## WNbCSi (space group R3m, rhombohedral), biaxial ε∥ = +1.2%, (0001) plane
PBE results
N(E) within ~0.2 eV of EF: 0.760 states/eV per atom
mean magnitude of the group velocity on the Fermi surface: 3.899 10⁵ m/s
elastic strain energy: 2.307 meV/atom
mean in-plane stress (negative in compression): 2.305 GPa

## sodium gold niobium oxide (Na2AuNbO4) (space group P-6m2, hexagonal)
PBEsol results
N(E) within ~0.2 eV of EF: 0.161 states/eV per atom

## Ti4VCrC4 (space group C2/m), -1.2% biaxial strain in the (001) plane
LDA results
N(E) within ~0.2 eV of EF: 0.530 states/eV per atom
elastic strain energy: 4.568 meV/atom
mean in-plane stress (negative in compression): -6.043 GPa

## ordered NiGe0.25Si0.75 (space group R3, rhombohedral), biaxial ε∥ = -1.5%, (11-20) plane
PBEsol results
N(E) within ~0.2 eV of EF: 0.335 states/eV per atom
elastic strain energy: 4.275 meV/atom
mean in-plane stress (negative in compression): -3.876 GPa

## Sr-Be-Ti-Pb compound SrBeTiPb2 (space group P4/nmm, tetragonal), biaxial ε∥ = +1.5%, (001) plane
PBEsol results
remark: doubtful
N(E) within ~0.2 eV of EF: 0.743 states/eV per atom
maximum atom-resolved spin moment: 0.764 Bohr magnetons

## PbRuSb2 (space group R3m), at 4 GPa
PW91 results
N(E) within ~0.2 eV of EF: 0.726 states/eV per atom
mean magnitude of the group velocity on the Fermi surface: 4.527 10⁵ m/s

## La-Sn compound La3Sn (space group Pm-3m, cubic)
PBEsol results
N(E) within ~0.2 eV of EF: 1.296 states/eV per atom
polycrystalline shear modulus in the Voigt-Reuss-Hill approximation: 27.29 GPa
Young's modulus E in the Hill approximation: 68.96 GPa
stiffness matrix element C11: 73.82 GPa
stiffness matrix element C12: 35.95 GPa
stiffness matrix element C44: 34.87 GPa

## Pd (palladium)
PBE+SOC results
N(E) within ~0.2 eV of EF: 2.046 states/eV per atom
mean magnitude of the group velocity on the Fermi surface: 2.897 10⁵ m/s

## WGe2 (tungsten digermanide) (space group I4/mmm, tetragonal), at p = 3 GPa
PW91 results
N(E) within ~0.2 eV of EF: 0.294 states/eV per atom
mean magnitude of the group velocity on the Fermi surface: 4.573 10⁵ m/s

## Ag2CdTl (space group Pmm2), -3% uniaxial strain along [100]
LDA results
N(E) within ~0.2 eV of EF: 0.320 states/eV per atom

## Au (gold) (space group I4/mmm, tetragonal)
PBE+D3(BJ)+SOC results
N(E) within ~0.2 eV of EF: 0.295 states/eV per atom
mean magnitude of the group velocity on the Fermi surface: 13.17 10⁵ m/s

## Ru-Ir-Ni-Cu compound RuIrNiCu (space group Pmm2, orthorhombic), -1.5% [100] uniaxial strain
LDA (VWN) results
N(E) within ~0.2 eV of EF: 0.992 states/eV per atom
mean magnitude of the group velocity on the Fermi surface: 3.051 10⁵ m/s

## Ag-Cu-In compound Ag5CuIn2 (space group Pmm2, orthorhombic)
LDA results
N(E) within ~0.2 eV of EF: 0.341 states/eV per atom

## Ru-Ni compound RuNi (space group P4/mmm, tetragonal), shear strain of +1.5% between the [001] and [100] directions
r²SCAN results
N(E) within ~0.2 eV of EF: 1.218 states/eV per atom
mean magnitude of the group velocity on the Fermi surface: 4.096 10⁵ m/s
elastic strain energy: 1.569 meV/atom
tangential stress: 2.833 GPa

## TaNb3As2P2 (space group Cm), +1.6% uniaxial strain along [100]
PBE results
remark: doubtful
N(E) within ~0.2 eV of EF: 0.164 states/eV per atom

## Mn-Rh-In compound MnRhIn2 (space group Fm-3m, cubic), at p = 3 GPa
TPSS results
N(E) within ~0.2 eV of EF: 0.656 states/eV per atom
mean magnitude of the group velocity on the Fermi surface: 4.201 10⁵ m/s
spin polarisation in the vicinity of the Fermi level: -40.41 %
maximum atom-resolved spin moment: 3.615 Bohr magnetons

## FeTi2S4 (space group C2/m), +3% biaxial strain in the (001) plane
LDA results
remark: doubtful: the average over energy may be far from the value at the Fermi level itself, and can even change the other way
N(E) within ~0.2 eV of EF: 0.543 states/eV per atom

## WC (space group P63mc), on the lattice of WN
r²SCAN results
remark: doubtful
N(E) within ~0.2 eV of EF: 0.207 states/eV per atom

## SnGeSi (space group P3m1, trigonal), +2.4% [0001] uniaxial strain
r²SCAN results
N(E) within ~0.2 eV of EF: 0.022 states/eV per atom
elastic strain energy: 5.800 meV/atom
axial stress under uniaxial loading (tensile positive): 3.058 GPa

## PbPdO2 (lead palladium oxide) (space group Imma, orthorhombic), +1.5% [001] uniaxial strain
PBE results
remark: doubtful
N(E) within ~0.2 eV of EF: 0.058 states/eV per atom

## breithauptite (nickel antimonide) (space group P6_3/mmc, hexagonal)
PBE results
N(E) within ~0.2 eV of EF: 0.550 states/eV per atom
mean magnitude of the group velocity on the Fermi surface: 5.840 10⁵ m/s

## magnesium copper oxide (MgCuO2) (space group R-3m, rhombohedral)
PBE results
N(E) within ~0.2 eV of EF: 0.794 states/eV per atom
mean magnitude of the group velocity on the Fermi surface: 1.321 10⁵ m/s
spin polarisation in the vicinity of the Fermi level: -99.85 %
maximum atom-resolved spin moment: 0.595 Bohr magnetons

## S (sulfur) (space group Pm-3m, cubic), +0.5% [111] uniaxial strain
TPSS results
N(E) within ~0.2 eV of EF: 0.471 states/eV per atom
mean magnitude of the group velocity on the Fermi surface: 14.80 10⁵ m/s

## Ta3As5 (space group P4/mmm)
PW91 results
N(E) within ~0.2 eV of EF: 0.720 states/eV per atom